Computed values

According to PBE, monoclinic SnPb5Si2 (Cm) has a crystal density of 6.972 g/cm3, a nearest-neighbor distance averaged over all atoms of 2.644 Å, a unit cell dimension a of 9.086 Å, a b lattice parameter of 9.401 Å, a cell parameter along the c axis of 8.110 Å and a conventional-cell β of 123.6 deg.